According to DFT-PBEsol, Mo4As5P [Cm] has a formation energy of -0.37 eV/atom.